Simulation summary

crystal; space group; case; functional; remark; result
tetragonal AgCu₂AsTe₄; No. 82; temperature: 300; r²SCAN+rVV10; "without scattering by electrons; metallic, and in good metals electrons carry most of the heat; the lattice part leaves out scattering by electrons, so may be too high"; "maximum directional lattice thermal conductivity at room temperature from the Boltzmann transport equation with r2SCAN 2.21 W/(m·K); isotropic average of the lattice thermal conductivity tensor at room temperature without isotopic disorder (phonon Boltzmann equation, r2SCAN meta-GGA) 2.12 W/(m·K); κL along a at room temperature (BTE, r2SCAN) 2.21 W/(m·K); b-axis lattice thermal conductivity at room temperature from the Boltzmann transport equation with r2SCAN 2.21 W/(m·K); lattice thermal conductivity κL in the c direction at room temperature from the phonon BTE with the r2SCAN functional 1.88 W/(m·K)"
tetragonal LaAgOTe; No. 129; -; r2SCAN; -; maximum directional lattice thermal conductivity at room temperature from the Boltzmann transport equation with r2SCAN 1.72 W/(m·K)
trigonal InSiS₃; No. 162; -; r²SCAN+rVV10; -; maximum directional lattice thermal conductivity at room temperature from the Boltzmann transport equation with r2SCAN 6.85 W/(m·K)
HgCd2Zn2Se5; I-4m2; -; r2SCAN; -; maximum directional lattice thermal conductivity at room temperature from the Boltzmann transport equation with r2SCAN 1.51 W/(m·K)
tetragonal ordered Mg₀.₅Zn₀.₅Te; No. 115; -; r²SCAN+rVV10; -; maximum directional lattice thermal conductivity at room temperature from the Boltzmann transport equation with r2SCAN 12.43 W/(m·K)
Zn3Se2S; Cc; -; r²SCAN+rVV10; -; maximum directional lattice thermal conductivity at room temperature from the Boltzmann transport equation with r2SCAN 15.99 W/(m·K)
PdSeO4; C2/c; -; r2SCAN; -; maximum directional lattice thermal conductivity at room temperature from the Boltzmann transport equation with r2SCAN 7.54 W/(m·K)
tetragonal CuHg₂AlTe₄; No. 82; temperature: 300, grain: 20; r2SCAN; -; "maximum directional lattice thermal conductivity at room temperature from the Boltzmann transport equation with r2SCAN 1.24 W/(m·K); isotropic average of the lattice thermal conductivity tensor at room temperature without isotopic disorder (phonon Boltzmann equation, r2SCAN meta-GGA) 1.19 W/(m·K); 4ph scattering rate Γ_4ph normalised by the total rate for heat-carrying modes at room temperature (BTE with r2SCAN force constants) 29.2 %; cutoff MFP giving half of the total lattice thermal conductivity at room temperature by the BTE with the r2SCAN meta-GGA 102.3 nm; κL along a at room temperature (BTE, r2SCAN) 1.15 W/(m·K); b-axis lattice thermal conductivity at room temperature from the Boltzmann transport equation with r2SCAN 1.15 W/(m·K)"